Q: What does DFT-HSE06 give for O on N's site next to a vacancy of N in wurtzite GaN [P63mc] (net spin 0 μB at charge +2 and 1 μB at charge +1, in a metastable form at charge +2) (remark: the pair isn't bound at some charges; such barriers missed their lab check, and real ones can be far lower)?
A: The electron capture barrier from Marcus theory (initial charge state +2) is 0.00 eV, the classical activation energy for hole capture at charge +1, from the CC diagram is 1.03 eV and the hole capture barrier from Marcus theory (initial charge state +1) is 0.99 eV.